First-principles data

According to DFT (r2SCAN), monoclinic KClO3 in P21/m has a shortest Cl–O distance of 1.49 Å and a shortest K–O distance of 2.80 Å.
According to DFT (r2SCAN), Ti4InSb in C2/m, #12 has a Ti–Ti nearest-neighbor distance of 2.83 Å, a shortest Ti–Sb distance of 2.91 Å and a shortest Ti–In distance of 2.92 Å.
According to DFT (r2SCAN), Ta4WMo5 in P4/mmm, #123 has a shortest W–Mo distance of 2.74 Å and a shortest Ta–Mo distance of 2.77 Å.
At the r²SCAN+U level, Tl4WF7 in C2/m shows a shortest W–F distance of 2.06 Å and a shortest Tl–F distance of 2.38 Å.
According to r²SCAN+U+rVV10, Rb2WOCl5 in I4mm, #107 has a shortest W–O distance of 1.71 Å, a shortest W–Cl distance of 2.41 Å and a shortest Rb–Cl distance of 3.45 Å.
At the r²SCAN+rVV10 level, NSe2Cl3 in P21/c, #14 shows a shortest N–Se distance of 1.73 Å and a shortest Se–Cl distance of 2.19 Å.
At the DFT (r2SCAN) level, Yb2LuBiO6 in P21/c, #14 shows a shortest Lu–O distance of 2.15 Å, a shortest Yb–O distance of 2.17 Å and a shortest Bi–O distance of 2.27 Å.
According to DFT (r2SCAN), La3Si2 in Immm, #71 has a Si–Si nearest-neighbor distance of 2.47 Å and a shortest La–Si distance of 3.11 Å.
At the DFT (r2SCAN) level, La3Ir4Al7 in C2/m, #12 shows a shortest Ir–Al distance of 2.49 Å and a shortest La–Ir distance of 2.99 Å.
At the DFT (r2SCAN) level, FrF5 in C2/c, #15 shows a F–F nearest-neighbor distance of 1.42 Å and a shortest Fr–F distance of 3.00 Å.
At the DFT (r2SCAN) level, PuNiIr in Imma, #74 shows a Ni–Ni nearest-neighbor distance of 2.55 Å, a shortest Ni–Ir distance of 2.59 Å and a shortest Pu–Ni distance of 3.00 Å.
At the r²SCAN+U+rVV10 level, CsTl2MoBr6 in P21/c, #14 shows a shortest Mo–Br distance of 2.62 Å, a shortest Tl–Br distance of 3.20 Å and a shortest Cs–Br distance of 3.48 Å.
At the DFT (r2SCAN) level, Ti4MnPd15 in P4/mmm, #123 shows a shortest Ti–Pd distance of 2.66 Å, a Pd–Pd nearest-neighbor distance of 2.74 Å and a shortest Mn–Pd distance of 2.75 Å.
According to DFT (r2SCAN), BaZn(TeO3)Cl2 in Pnma, #62 has a shortest Te–O distance of 1.83 Å, a shortest Zn–O distance of 1.91 Å, a shortest Zn–Cl distance of 2.23 Å, a shortest Ba–O distance of 2.60 Å and a shortest Ba–Cl distance of 3.19 Å.
At the r²SCAN+rVV10 level, InZrTe2 in P-3m1, #164 shows a shortest Zr–Te distance of 2.92 Å and a shortest In–Te distance of 3.41 Å.
According to DFT (r2SCAN), NaSn(CO3)(PO4) in P21/m, #11 has a shortest C–O distance of 1.23 Å, a shortest P–O distance of 1.52 Å, a shortest Sn–O distance of 2.00 Å and a shortest Na–O distance of 2.35 Å.
At the r²SCAN+rVV10 level, KCu2Cl4 in Fddd, #70 shows a shortest Cu–Cl distance of 2.33 Å and a shortest K–Cl distance of 3.00 Å.
At the DFT (r2SCAN) level, Gd2Ni12P7 in P-6 shows a shortest Ni–P distance of 2.13 Å and a shortest Gd–P distance of 2.87 Å.
At the DFT (r2SCAN) level, Sr5(PO4)3(OH) in P63, #173 shows a shortest H–O distance of 0.97 Å, a shortest P–O distance of 1.54 Å and a shortest Sr–O distance of 2.48 Å.
At the DFT (r2SCAN) level, RbKCdH4 in Cmcm, #63 shows a shortest Cd–H distance of 1.82 Å, a shortest K–H distance of 2.71 Å and a shortest Rb–H distance of 2.87 Å.
According to DFT (r2SCAN), NiPSe in Pmn21, #31 has a shortest Ni–P distance of 2.27 Å and a shortest P–Se distance of 2.33 Å.
According to DFT (r2SCAN), CeAsSe in Pnma has an As–As nearest-neighbor distance of 2.51 Å and a shortest Ce–Se distance of 2.97 Å.
According to r²SCAN+U, RbKCoO3 in P21/m, #11 has a shortest Co–O distance of 1.78 Å, a shortest K–O distance of 2.68 Å and a shortest Rb–O distance of 2.88 Å.
At the DFT (r2SCAN) level, TaRh3Ga2 in P4/mmm, #123 shows a shortest Rh–Ga distance of 2.57 Å and a shortest Ta–Rh distance of 2.80 Å.
According to r²SCAN+rVV10, CsMgRuCl6 in P312 has a shortest Ru–Cl distance of 2.37 Å, a shortest Mg–Cl distance of 2.49 Å and a shortest Cs–Cl distance of 3.41 Å.
At the r²SCAN+U+rVV10 level, Tl2VCl6 in I4/mmm shows a shortest V–Cl distance of 2.30 Å and a shortest Tl–Cl distance of 3.40 Å.
According to r²SCAN+rVV10, CsBiSnSe4 in P21/m, #11 has a shortest Sn–Se distance of 2.48 Å, a shortest Bi–Se distance of 2.83 Å and a shortest Cs–Se distance of 3.42 Å.
According to r²SCAN+U, Mg14CoFeO16 in P4/mmm has a shortest Mg–O distance of 2.06 Å, a shortest Co–O distance of 2.10 Å and a shortest Fe–O distance of 2.10 Å.
According to r²SCAN+rVV10, CsCuCl6 in P-1, #2 has a Cl–Cl nearest-neighbor distance of 2.07 Å, a shortest Cu–Cl distance of 2.16 Å and a shortest Cs–Cl distance of 3.44 Å.
According to DFT (r2SCAN), ErCd3 in Cmcm, #63 has a Cd–Cd nearest-neighbor distance of 2.97 Å and a shortest Er–Cd distance of 3.15 Å.
According to DFT (r2SCAN), CeUZn2Sb2O2 in P4mm, #99 has a shortest U–O distance of 2.36 Å, a shortest Ce–O distance of 2.41 Å and a shortest Zn–Sb distance of 2.71 Å.
At the DFT (r2SCAN) level, CrPd3Au2 in Cmmm, #65 shows a shortest Pd–Au distance of 2.77 Å and a shortest Cr–Pd distance of 2.78 Å.